Simulation summary

r2SCAN+rVV10 run on Ge45Si8Se28S19 glass (remark: a learned potential made the glass) finished: dens. = 4.162 g/cm³, tensile modulus = 34.6 GPa, mean coordination number (MCN) = 3.05, avg. bond length = 2.419 Å, E_form = -0.174 eV per atom